First-principles data

AsSb$_2$S$_4$ (R$\bar{3}$m) by r²SCAN+rVV10 -> enthalpy of formation -0.14 eV atom⁻¹
Mg2ZnAl (P63/mmc) by HSE06 hybrid DFT (remark: doubtful: it includes the strain energy of another functional's geometry) -> enthalpy of formation 0.04 eV atom⁻¹
TlLuTe2 (P63/mmc) by HSE06 hybrid DFT -> enthalpy of formation -1.17 eV atom⁻¹
Pd$_2$IrTi$_3$Ge$_2$Si (Amm2) by SCAN (remark: doubtful: it includes the strain energy of another functional's geometry) -> enthalpy of formation -0.89 eV atom⁻¹
barium tin vanadium oxide (BaSnV$_2$O$_8$) (P$\bar{3}$m1) by WC -> enthalpy of formation -2.52 eV atom⁻¹
InGa5P3Sb3 (P3m1) by DFT-LDA (remark: doubtful: it includes the strain energy of another functional's geometry) -> enthalpy of formation -0.13 eV atom⁻¹
Zr$_2$NiAu$_3$ intermetallic (P4mm) by r2SCAN meta-GGA -> enthalpy of formation -0.60 eV atom⁻¹
WTiS4 (Cm) by r²SCAN+rVV10 (remark: doubtful: it includes the strain energy of another functional's geometry) -> enthalpy of formation -1.12 eV atom⁻¹
Cd$_2$HgS$_2$Se (R3m) by PET-OMAD-S+D3(BJ) (machine-learned potential) -> enthalpy of formation -0.47 eV atom⁻¹
Pd$_7$Al intermetallic (I4/mmm) by HSE06 hybrid DFT -> enthalpy of formation -0.42 eV atom⁻¹
calcium tin sulfide (CaSn$_2$S$_3$) (P$\bar{3}$m1) by HSE06 hybrid DFT -> enthalpy of formation -0.98 eV atom⁻¹
MnCo$_2$In intermetallic (Fm$\bar{3}$m) by OFR2 -> enthalpy of formation 0.01 eV atom⁻¹
Ag$_2$PbGeS$_3$Se (P2$_1$) by TPSS (remark: doubtful: it includes the strain energy of another functional's geometry) -> enthalpy of formation -0.27 eV atom⁻¹
In$_2$Ga$_3$P$_2$Sb$_3$ (I$\bar{4}$m2) by SevenNet-l3i5 (machine-learned potential) -> enthalpy of formation -0.18 eV atom⁻¹
CoNiCu$_3$ intermetallic (Imm2) by SOGGA (remark: doubtful: it includes the strain energy of another functional's geometry) -> enthalpy of formation 0.12 eV atom⁻¹
Rb2PbBr4 (C2/m) by DFT (PBEsol) -> enthalpy of formation -1.51 eV atom⁻¹